DFT results

## triclinic Ta₄HfNb₃C₄ (P1, no. 1)
DFT (r2SCAN) results
volume: 14.2 Å³ per atom

## Ti2Ta2N3 (I4/mmm)
PET-OMat-S (machine-learned potential) results
volume: 11.4 Å³ per atom

## orthorhombic Mg₃InSc₄Ni₂ (Amm2, no. 38)
r2SCAN+rVV10 results
volume: 19.6 Å³ per atom

## hexagonal Sc₃Sn (P6₃/mmc, no. 194)
vdW-DF3-opt1 results
volume: 21.9 Å³ per atom

## MgSn2ZnTe4 (C2/m)
PET-MAD-S 1.6 (machine-learned potential) results
volume: 28.5 Å³ per atom

## SnF3 (Fm-3m)
DFT (PBEsol) results
volume: 20.5 Å³ per atom

## rhombohedral TiGe₃C₄ (R3m, no. 160)
vdW-DF-cx results
volume: 12.5 Å³ per atom

## triclinic Ba₂Te₂SeS (P1, no. 1)
optB88-vdW results
volume: 37.1 Å³ per atom